Computed values

Q: What does r²SCAN with HSE06 band edges give for the N_i defect in Li2CN2 in No. 139 (optimal growth conditions for forming the defect)?
A: The ΔEf(q = +1) with the Fermi energy at the VBM is 2.34 eV, the ΔEf(q = 0) with the Fermi energy at the VBM is 4.95 eV, the ΔEf(q = -1) with the Fermi energy at the VBM is 8.42 eV, the ΔEf(q = -2) with the Fermi energy at the VBM is 12.42 eV and the ΔEf(q = -3) with the Fermi energy at the VBM is 17.85 eV.